DFT results

At the PET-OMat-S (machine-learned potential) level, HfPt6Ge6 (P6/mmm) shows a softest optical mode frequency at q = 0 (negative if unstable) of -78.52 cm⁻¹.
At the PET-OMat-S (machine-learned potential) level, Al$_5$PtNi$_2$ (I4/mmm) shows a softest optical mode frequency at q = 0 (negative if unstable) of 65.69 cm⁻¹.
At the PET-OMat-S (machine-learned potential) level, Ir$_7$Pt (Fmm2) shows a softest optical mode frequency at q = 0 (negative if unstable) of 84.86 cm⁻¹.
At the optPBE-vdW level, HgP$_2$ (R3m) shows a softest optical mode frequency at q = 0 (negative if unstable) of 22.02 cm⁻¹.
At the PET-OMat-S (machine-learned potential) level, AuAgGa$_2$ (Cmcm) shows a softest optical mode frequency at q = 0 (negative if unstable) of 26.70 cm⁻¹.
At the GGA-PBEsol level, ordered W$_{0.5}$Mo$_{0.5}$Pt (P4/mmm) shows a softest optical mode frequency at q = 0 (negative if unstable) of 94.19 cm⁻¹.
At the AM05 level, KHCl$_2$ (R$\bar{3}$m) shows a softest optical mode frequency at q = 0 (negative if unstable) of 76.05 cm⁻¹.
According to GGA-PBEsol, Ba$_2$Ag$_2$Pd$_2$Sb$_3$ (I$\bar{4}$m2) has a softest optical mode frequency at q = 0 (negative if unstable) of 45.69 cm⁻¹.
According to PET-OMat-S (machine-learned potential), CoNi$_3$Ge$_2$ (P3m1) has a softest optical mode frequency at q = 0 (negative if unstable) of 56.92 cm⁻¹.
At the PET-OMat-S (machine-learned potential) level, Ta4Ru5 (I4/mmm) shows a softest optical mode frequency at q = 0 (negative if unstable) of 82.55 cm⁻¹.
At the PET-OMat-S (machine-learned potential) level, CsSrH$_3$ (Pm$\bar{3}$m) (under uniaxial strain of -1% in the [001] direction) shows a softest optical mode frequency at q = 0 (negative if unstable) of 56.46 cm⁻¹.
At the GGA-PBEsol level, FeAu$_2$Ga (Fm$\bar{3}$m) (remark: not the ground state) shows a softest optical mode frequency at q = 0 (negative if unstable) of 92.46 cm⁻¹.
According to GGA-PBEsol, Au$_2$NbSe (R$\bar{3}$m) has a softest optical mode frequency at q = 0 (negative if unstable) of 49.48 cm⁻¹.
According to Stillinger-Weber (force field), CdHgSSe (P3m1) has a softest optical mode frequency at q = 0 (negative if unstable) of 64.78 cm⁻¹.
At the GGA-PBEsol level, MgHfBi (P4/nmm) shows a softest optical mode frequency at q = 0 (negative if unstable) of 65.51 cm⁻¹.
According to HSE, HfPo (P6$_3$/mmc) has a softest optical mode frequency at q = 0 (negative if unstable) of 74.33 cm⁻¹.